| Compound | Space group | Functional | Atomic volume [Å^3/atom] |
|---|---|---|---|
| hexagonal CsRbTe | No. 189 | HSEsol | 47.2 |
| monoclinic Bi₂SbSe₅ | No. 12 | r2SCAN+rVV10 | 29.0 |